At the r2SCAN+rVV10 level, monoclinic ordered Ba$_{2.5}$Sr$_{0.5}$Sb$_{2}$ [C2/m, #12] shows an ω$_{p}$ of 0.31 eV, an RMS Fermi velocity of 2.06 ×10⁵ m/s, a minimum plasma energy ħω_p of 0.21 eV, a maximum plasma energy ħω_p of 0.42 eV and a ρ$_{0λ}$ along the best axis of 682 ×10⁻¹⁶ Ω m².

According to r2SCAN, tetragonal CaMgZnGa$_{2}$ [I$\bar{4}$m2, #119] has an average atomic basin volume of calcium from Bader analysis of 15.0 Å3, an average atomic basin volume of magnesium from Bader analysis of 7.0 Å3, an average atomic basin volume of zinc from Bader analysis of 22.0 Å3 and an average atomic basin volume of gallium from Bader analysis of 29.1 Å3.

At the r2SCAN level, ZrNi15Ge4 [P4/mmm] shows an unscreened plasma energy of the conduction electrons of 1.80 eV, a lowest principal unscreened plasma frequency of 1.23 eV, a lowest volume plasmon energy E$_{p}$ of 17.79 eV, a Q$_{LSP}$ (−ε′/ε″) at 633 nm of 0.47, a solar absorptivity of the opaque material of 36 % and a visible light transmittance of a 10 nm film of 20 %.

According to r2SCAN+U, trigonal Rb$_{2}$PuF$_{6}$ [P$\bar{3}$m1, #164] has a valence band edge splitting ΔE$_{v}$ between spin channels of 2.07 eV and an opposite-spin CBM relative to the overall CBM of 0.99 eV.

At the r2SCAN level, La2Ni4GaSn3 [P-4m2] shows a shortest Ni–Ga bond length of 2.53 Å, a shortest Ni–Sn bond length of 2.53 Å and a shortest La–Ni bond length of 3.34 Å.

At the r2SCAN shifted to the HSE06 gap level, Cu2In2TeS3 [C2] shows a calculated absorption onset energy minus bandgap of 0.04 eV, an E$_{onset}$ (direct absorption, α = 10/μm) of 2.21 eV, an absorption coefficient at 589 nm from direct transitions of 8.5 per μm and a theoretical maximum power conversion efficiency of a 0.5 μm thick solar cell from direct absorption of 30.8 %.

At the r2SCAN level, PbO2 [Pnma] shows an imaginary dielectric function ε$_{2}$ (interband only) at 0.5 eV of 1.0, an imaginary dielectric function ε$_{2}$ (interband only) at 0.75 eV of 1.8, an imaginary dielectric function ε$_{2}$ (interband only) at 1 eV of 2.4, an imaginary dielectric function ε$_{2}$ (interband only) at 1.25 eV of 2.8, an imaginary dielectric function ε$_{2}$ (interband only) at 1.5 eV of 3.0 and an imaginary dielectric function ε$_{2}$ (interband only) at 2 eV of 3.1.

According to r2SCAN, Sc3PtO [Cmcm] has an imaginary dielectric function ε$_{2}$ (interband only) at 0.5 eV of 61, an imaginary dielectric function ε$_{2}$ (interband only) at 0.75 eV of 29, an imaginary dielectric function ε$_{2}$ (interband only) at 1 eV of 24, an imaginary dielectric function ε$_{2}$ (interband only) at 1.25 eV of 30, an imaginary dielectric function ε$_{2}$ (interband only) at 1.5 eV of 22 and an imaginary dielectric function ε$_{2}$ (interband only) at 2 eV of 13.

According to r2SCAN+rVV10, monoclinic Ac$_{4}$Bi$_{2}$N$_{2}$S [C2/m, #12] has an electric field gradient (EFG) V$_{zz}$ at bismuth nuclei of 109 ×10²¹ V/m², an asymmetry parameter η of the Bi EFG tensor of 0.04, a magnitude of the Bi quadrupole coupling constant of 1115 MHz, a highest NQR transition frequency for Bi of 186 MHz, an electric field gradient (EFG) V$_{zz}$ at nitrogen nuclei of -1.53 ×10²¹ V/m² and an asymmetry parameter η of the N EFG tensor of 0.65.

According to r2SCAN, monoclinic BaSr$_{8}$Au$_{4}$ [C2/m, #12] has a calculated band-gap energy (incl. SOC) of 0.00 eV.

At the r2SCAN level, orthorhombic ErCoSi [Pnma, #62] shows an elastic tensor component C$_{11}$ of 225 GPa, an elastic tensor component C$_{12}$ of 48.1 GPa, an elastic tensor component C$_{13}$ of 81.5 GPa, an elastic tensor component C$_{22}$ of 220 GPa, an elastic tensor component C$_{23}$ of 81.3 GPa and an elastic tensor component C$_{33}$ of 128 GPa.

At the r2SCAN+rVV10 level, Tl2CeBiS4 [P2/m] shows an average electron effective mass of 0.35 m₀.